DFT results

aqueous conversion of [Cu(C4H4O6)(H2O)2]⁻ (roughly seesaw, singlet, ligand bound by 2 alcohol OH, protonated at coordinated alcohol O ×2) to [Cu(C4H4O6)(H2O)]⁻ (T-shaped, singlet, ligand bound by 1 alcohol OH and 1 carboxyl O, protonated at alcohol O and coordinated alcohol O), balanced by liquid water; ligand, in any protonation state: L-tartrate by ωB97M-V/SMD//B3LYP-D4 with no outer waters (remark: not checked against measurements) -> standard free energy change ΔG° at 25 °C -7.5 kJ mol⁻¹
reaction Mo(N(CH3)2)* → Mo* + N(CH3)2* on Mo(110) precovered with 10.7 O per nm², surface cell area 1.12 nm² by r2SCAN+rVV10//rev-vdW-DF2 (remark: the same calculation in rev-vdW-DF2 missed its lab check on clean surfaces' barriers; the layer has a lower arrangement that the search missed; the barrier may be too high, as the path starts above the reactants' lowest state; the layer rearranges into a higher form than its reference, and a lower one may exist) -> ETS − E(separately adsorbed products) 1.18 eV, ΔΔE_TS (covered − clean, each vs. gas phase) 1.34 eV
RuI3 adsorbed on Al-terminated RuAl(100) by r2SCAN+rVV10//rev-vdW-DF2 (remark: the same calculation in rev-vdW-DF2 missed its lab check on binding energies; some starts fell apart, so it may be short-lived) -> adsorption Gibbs free energy ΔG_ads(T, p) at T = 200 °C and p = 10 Pa, harmonic approximation -3.80 eV, adsorption Gibbs free energy ΔG_ads(T, p) at T = 300 °C and p = 10 Pa, harmonic approximation -3.50 eV, adsorption Gibbs free energy ΔG_ads(T, p) at T = 400 °C and p = 10 Pa, harmonic approximation -3.21 eV
CH₃CCC(CH₃)O adsorbed on the Al/Rh-terminated RhAl(110) surface by rev-vdW-DF2 (remark: this method missed its lab check) -> energy of adsorption (negative = exothermic) -2.81 eV, formation energy w.r.t. CH₄(g) + H₂O(g) + H₂(g) 4.66 eV
methylated silica glass (SiCOH) with equal numbers of methyl groups and Si atoms (simulation cell Si₂₂C₂₂O₃₃H₆₆), one Xe atom, one amorphous cell, at the diffusion path's bottleneck, nearest atom 1.88 Å from its center in the gas-free matrix, minimum penetrant–matrix distance Xe–H 2.90 Å by transition-state theory on r2SCAN+rVV10 (remark: not checked against measurements; the glass is a bond-switching model; what the saddle joins is unconfirmed; the barrier is only a lower bound for its path; one of the path's saddles is unconfirmed, so the barrier may be too low; uncertain by an order of magnitude or more; a real film may be far more permeable) -> log10 of that cell's dilute-gas permeability in mol/(m s Pa) at 25 °C -21.7, log10 of that cell's dilute-gas permeability in mol/(m s Pa) at 200 °C -18.9, log10 of that cell's dilute-gas permeability in mol/(m s Pa) at 400 °C -17.4
gas-phase dissociation BH2(vinyl) → BH(vinyl) + H by PBE0-D3(BJ)//ωB97X-D3(BJ) (remark: not checked against measurements) -> ΔE_diss(0 K) 4.15 eV
Σ27 (115)[1-10] symmetric tilt grain boundary in fcc Al by r2SCAN -> min. Al-Al interatomic distance, d_min 2.68 Å
clean (110) surface of rutile-phase TiO₂ following HBr adsorption to a coverage of 7.8 molecules/nm², removal of one surface atom as H2O(g), 1.15 nm² surface cell by r2SCAN+rVV10 (remark: not checked against measurements; an upper bound; sensitive to the slab's thickness) -> ΔE_removal at the most favorable site found, with any ligands drawn from the surface 0.90 eV
low-density amorphous structure of InGaZnO₄ at 5.24 grams per cubic centimetre, In atom (bonded to 4 O; to 5 O without the defect; 2.19 Å from the defect) at an O vacancy (charge 0; the missing O was bonded to 2 In and 2 Zn; nearest metals In at 1.8 Å, In at 2.2 Å, Zn at 2.5 Å and Zn at 2.6 Å) by r2SCAN (remark: not checked against measurements; a learned potential made the glass; with the core hole its sign may differ) -> initial-state In 1s binding energy relative to the average for indium in the defect-free film 0.98 eV, In 1s binding energy shift in the initial-state approximation, relative to the same atom without the defect -0.13 eV
the gas-phase dissociation WFCl3 → WCl3 + F by B2GP-PLYP-D3(BJ)//ωB97X-D3(BJ) (remark: not checked against measurements) -> ΔE_diss(0 K) 5.10 eV
CrB-type SrGe, DFT-r2SCAN optimised structure, c0 < a0 < b0 by r2SCAN + Boltzmann transport with a constant relaxation time (remark: this method missed its lab check on Hall coefficients for a constant mean free path; so anisotropic that a polycrystal's value can lie far from the mean) -> weak-field ordinary Hall coefficient at 295 K with the magnetic field along the a axis -7.42 ×10⁻¹⁰ m³/C, low-field Hall coefficient R0 for H ∥ b at T = 295 K 12.3 ×10⁻¹⁰ m³/C, ordinary Hall coefficient R0 in the low-field limit (T = 295 K, H ∥ c, negative for electrons) -9.83 ×10⁻¹⁰ m³/C, direction-averaged ordinary low-field Hall coefficient RH at 295 K (negative for electrons) -1.64 ×10⁻¹⁰ m³/C
AuAl (space group P2₁/m), substitutional Cl (Cl_Au) in the off-centre configuration, Au 2e site, nearest neighbor Al at 2.61 Å, β = 92° by r2SCAN -> relaxation volume V_rel calculated with a supercell of 240 lattice sites 7.4 Å^3, d_min(defect–Al) 2.30 Å, off-centre displacement of the Cl defect atom from its site 0.99 Å, Q_Bader(Cl), defect atom -1.05 e